Computed values

CH3 on CO-precovered Ir(211) (9.1 CO/nm²), surface cell area 1.09 nm² by rev-vdW-DF2 -> minimum adsorbate–surface C–Ir distance 2.13 Å, length of the longest C-H bond within the adsorbed species 1.10 Å